DFT results

Formula	Symmetry	Method	11 component of the elastic stiffness tensor in Voigt notation [GPa]	12 component of the elastic stiffness tensor in Voigt notation [GPa]	13 component of the elastic stiffness tensor in Voigt notation [GPa]	22 component of the elastic stiffness tensor in Voigt notation [GPa]	23 component of the elastic stiffness tensor in Voigt notation [GPa]	33 component of the elastic stiffness tensor in Voigt notation [GPa]
nickel platinum sulfide Ni₂PtS₄	No. 74	r2SCAN meta-GGA	159	67.6	76.4	176	68.9	160